A Pb-for-Mo substitution (Pb_Mo) in tetragonal Mo2Ta [No. 139] (on 1 of 18 sublattice sites) was studied in DFT-r2SCAN, where its D(E) averaged from about 0.4 eV below to about 0.4 eV above E_F equals 0.563 states/eV per atom.

A Fe-for-Ru substitution (Fe_Ru) in rhombohedral RuNaF6 [No. 148] (on 1 of 4 sublattice sites) was studied in DFT-HSE06 (remark: doubtful), where its calculated maximum bandgap in the neighbourhood of the Fermi energy equals 2.968 eV.

Within DFT-r2SCAN, Ca substituting for Cr (12-fold site) in Cr23C6 [Fm-3m] (1 in 23) is found to have a D(E) averaged from about 0.4 eV below to about 0.4 eV above E_F of 0.772 states/eV per atom.

A neutral Ru-on-Pt antisite (Ru_Pt) in cubic AlAgPtRu [No. 216] (supercell of 32 atoms) was studied in DFT-PBEsol, where its D(E) averaged from about 0.4 eV below to about 0.4 eV above E_F equals 0.926 states/eV per atom.

monoclinic SnCu4SiTe6 [No. 8] was studied in DFT-PBEsol, where its D(E) averaged from about 0.4 eV below to about 0.4 eV above E_F equals 0.205 states/eV per atom and its excess enthalpy over a mechanical mixture of Imm2 Cu2SnTe3 and Imm2 Cu2SiTe3 equals 3.405 meV/atom.

hexagonal IrRu5 [No. 189] was studied in PET-OMat-S (machine-learned potential), where its softest optical mode frequency at q = 0 (negative if unstable) equals 159.8 1/cm.

Within rVV10, monoclinic In5Zn2Zr4 [No. 10] (remark: doubtful: it includes the strain energy of another functional's geometry) is found to have a formation energy of -0.24 eV atom⁻¹.

Within SCAN+rVV10, the (010) surface of CaMg2S3 [Immm] (5.4 Å film) is found to have an ionization potential of 5.59 eV.

the cubic SnCaF6(001) surface [No. 225] (4.2 Å thin film) was studied in DFT-HSE06, where its ionization potential equals 10.58 eV.

the hexagonal Ga2RhSr6(10-10) surface [No. 189] (22.9 Å thin film) was studied in BEEF-vdW, where its WF equals 2.63 eV.

Within DFT-PBEsol, monoclinic Hg2Rb4O [No. 12] is found to have an average volume per atom of 37.5 Å³/atom.

Within DFT-HSE06, the monoclinic ordered AgTe0.5S1.5(010) surface [No. 9] (17.0 Å thin film) is found to have a calculated min. direct gap of 2.587 eV.

the rhombohedral ZnNiBe6(11-20) surface [No. 166] (5.5 Å thin film) was studied in DFT-PBEsol, where its surface energy γ equals 1.87 J/m2.

A Cd-for-Ag substitution (Cd_Ag) (next to 8 Ag and 4 Ga) in tetragonal SnGaAg6 [No. 123] (on 1 of 24 sublattice sites) was studied in DFT-PBEsol (remark: doubtful), where its D(E) averaged from about 0.4 eV below to about 0.4 eV above E_F equals 0.269 states/eV per atom.

Within HISS+SOC, the monoclinic Ge5S2Se2Te(010) surface [No. 8] (3.9 Å thin film) is found to have an E_vac − E_CBM of 3.76 eV.

hexagonal Al3TiHf2 [No. 194] was studied in r2SCAN+SOC, where its D(E) averaged from about 0.4 eV below to about 0.4 eV above E_F equals 0.820 states/eV per atom.

Within DFT-PBEsol, tetragonal InMoHf2 [No. 123] is found to have a calculated energy band gap of 0.00 eV.

Within DFT (LDA), B1 zirconium mononitride is found to have a D(E) averaged from about 0.4 eV below to about 0.4 eV above E_F of 0.317 states/eV per atom.

Fe3Ni4 [Immm] was studied in DFT-PBEsol, where its isotropic aggregate V_P equals 6.254 km s⁻¹, its S-wave velocity of the polycrystalline material equals 3.377 km s⁻¹ and its Debye temperature from elastic constants equals 509.0 K.

the tetragonal InY8Se4(101) surface [No. 87] (11.3 Å thin film) was studied in HISS, where its calculated energy band gap equals 0.00 eV.

Within DFT-HSE06, the tetragonal Ni8Pt(100) surface [No. 139] (7.5 Å thin film) (remark: doubtful: it includes the strain energy of another functional's geometry) is found to have a surface energy γ of 1.53 J/m2.

A Zn-for-Ga substitution (Zn_Ga) in trigonal GaIrSrO6 [No. 149] (on 1 of 6 sublattice sites) was studied in DFT-PBEsol, where its substitutional energy equals 2.35 eV.

A Nb-for-Zr substitution (Nb_Zr) (16-fold site) in monoclinic Al2CuZr [No. 12] (on 1 of 9 sublattice sites) was studied in DFT-r2SCAN, where its D(E) averaged from about 0.4 eV below to about 0.4 eV above E_F equals 0.278 states/eV per atom.

triclinic NbMnLaBaO6 [No. 1] was studied in AM05 (remark: not the ground state), where its maximum local spin moment equals 4.362 Bohr magnetons.